Calculated properties

crystal & case & functional & average bond length of Ga in the domain interior [Å] & d$_{mean}$(Ga) at the domain wall [Å] & ⟨d(Ga)⟩, saddle point of wall motion [Å] \\
\hline
180° ferroelectric domain wall lying in the (11$\bar{2}$0) plane of wurtzite GaN & the armchair inversion boundary, at +1% biaxial strain across the polar axis & r2SCAN+rVV10 & 1.954 & 1.949 & 1.943 \\